Simulation summary

DFT (PBEsol) gives HfCoGe2 (space group P4/nmm) a volume of 15.3 Å³/atom.
PET-OMat-S (machine-learned potential) predicts that In4Al3NAs6 (space group R3m) has a volume of 24.9 Å³/atom.
PET-OMAD-S (machine-learned potential) gives GaAl3P2Sb2 (space group Amm2) a volume of 24.3 Å³/atom.
DFT (PBEsol) predicts that BeCu2SiTeSe3 (space group P1) (50% unlike-species pairs, P1 ordering) has a volume of 20.9 Å³/atom.